ZnSnO3 (Pnc2) by r2SCAN meta-GGA -> hole effective mass m_h* harmonically averaged over directions 1.575 m0
Ga2Ti2O7 (P21/c) by HSE06 hybrid DFT -> unit-cell parameter a 5.208 Å, b-axis lattice constant 9.876 Å, c 5.510 Å, mass per unit volume 4.129 g/cc, mean NN distance 1.807 Å, β (conventional cell) 99.84 degrees
PdBaSbO6 (P312, trigonal) by OFR2 (remark: doubtful: it includes the strain energy of another functional's geometry) -> heat of formation -1.45 eV per atom
geikielite (MgTiO3) (R-3), Fe substituting for Ti, 1 in 8 by PBEsol+U (remark: doubtful: the run may have ended in a false, metastable or unconverged electronic or spin state) -> total magnetization of the cell 2.002 Bohr magnetons, largest local spin magnetic moment μ_spin 1.980 Bohr magnetons
Cu2ZnSiO4 (C2/m), (010) surface, 4.2 Å film by r2SCAN meta-GGA -> ionization potential (IP) 4.95 eV
ReOF2 (C2/m, monoclinic), isolated sheet, 1 ML by HISS -> theoretical VBM–CBM gap 0.00 eV
DyNi2P2 (I4/mmm), Y substituting for Dy, 1 in 5 by PBEsol+DMFT -> maximum PM-phase persistent d-shell moment 0.032 Bohr magnetons, largest unscreened (instantaneous) d-shell local moment 0.962 Bohr magnetons
AlIn3Sb4 (P-1, triclinic) by WC -> near-Fermi-level density of states (DOS, window half-width ≈ 0.4 eV) 0.569 states/eV per atom
ZnCuRbS2 (Cmme, orthorhombic) by optB88-vdW -> volume per atom 23.0 Å³ per atom
Ba5Sr5Mg2 (C2/m) by r2SCAN meta-GGA -> near-Fermi-level density of states (DOS, window half-width ≈ 0.4 eV) 1.335 states/eV per atom
Ti2TaCo3 (Imma) by PET-OMat-S (machine-learned potential) -> heat of formation -0.32 eV per atom
CsPO2H2 (Pnma, orthorhombic), Si_P defect, 1-in-8 replacement by HSE06 hybrid DFT -> energy of substitution 2.59 eV
Al3ZnSc3Ge2 (P31m, trigonal), Ga_Ge defect, 1-in-6 replacement by HSE06 hybrid DFT -> near-Fermi-level density of states (DOS, window half-width ≈ 0.4 eV) 0.365 states/eV per atom
HfVO4 (C2/m), (100) surface, 18.1 Å film by r2SCAN+rVV10 -> largest local spin magnetic moment μ_spin 0.784 Bohr magnetons
Ga3AlSb4 (P-4m2), neutral Sb vacancy (next to 2 Al and 2 Ga), 32-atom cell, from the pure elements by r2SCAN+D4 -> E_form 3.61 eV
InPdSr (10-10) (P-62m, hexagonal), 19.6 Å thick layer by HISS (remark: doubtful) -> near-Fermi-level density of states (DOS, window half-width ≈ 0.2 eV) 0.441 states/eV per atom